HfNi2Si2 (I4/mmm), neutral Hf vacancy, Hf-rich by r2SCAN -> unrelaxed formation energy 4.09 eV, change of net moment 0.0 μB
As$_4$CdGa$_4$S (R3m), F incorporated on the S sublattice by HSE06 -> transition level above valence band (+1/-1) 1.12 eV, transition level below conduction band (+1/-1) 0.12 eV
Ag$_2$CuS$_4$Sb(110) (I-42m), outermost layer Ag$_2$S$_2$, subsurface CuSbS$_2$ and, on the other side, outermost layer CuSbS$_2$, subsurface Ag$_2$S$_2$ by r2SCAN -> mean surface energy 0.33 J/m², mean tensile surface stress averaged over directions 0.9 N/m
C$_4$H$_6$CuN$_8$ (P2$_1$/c) by r2SCAN+rVV10 -> exfoliation energy 16.6 meV/Å², exfoliation energy 28 meV/atom, layer ionisation energy 5.80 eV, layer electron affinity 3.85 eV
langasite-type Al$_3$O$_{14}$Si$_2$Sr$_3$Ta, neutral Si vacancy, Si-rich by r2SCAN -> defect formation energy 13.11 eV
Cd$_2$HgS$_3$(33-1) (Cc), outermost layer Cd2HgS3, subsurface Cd2HgS3, from the bulk band edges by HSE06 -> electron affinity 4.96 eV
O$_6$RhSbSr$_2$ (P2$_1$/c), W incorporated on the Sb sublattice by HSE06 -> transition level above valence band (+1/0) 1.93 eV, transition level below conduction band (+1/0) 0.10 eV
TlReOCl4 (C2/m) by r2SCAN+rVV10 -> volume 22.6 Å³ per atom
alpha-BaCu$_2$S$_2$(210), outermost layer S, subsurface S and Ba by r2SCAN -> surface energy 0.57 J/m²
CaCuO2 (Cmmm), neutral Cu vacancy, Cu-rich by r2SCAN (remark: Another defect let the crystal relax to a form that is 9 meV per atom lower, so the crystal is unstable at 0 K, and these numbers are for the undistorted form) -> defect formation energy 1.81 eV
Ga$_4$HgSb$_4$Te (R3m), Mg incorporated on the Ga sublattice, Wyckoff site 3a, (x, y, z) = (0, 0, 0.2), atomic chemical potentials minimizing the defect formation energy by r2SCAN+rVV10 with HSE06 band edges -> formation energy with Fermi level in mid gap 1.17 eV
Ba$_2$GeO$_4$ (P2$_1$/c), Ba vacancy, Wyckoff 4e, x = 0.32, y = 0.66, z = 0.58 by r2SCAN with HSE06 band edges -> zero phonon line (electron capture at charge -1) 4.21 eV, relaxation energy (electron capture at charge -1) 1.31 eV, mean phonon energy (electron capture at charge -1) 49 meV, lower bound on the Huang Rhys factor (electron capture at charge -1) 26.9, classical barrier to nonradiative capture (electron capture at charge -1) 1.60 eV, emission peak if radiative (electron capture at charge -1) 2.90 eV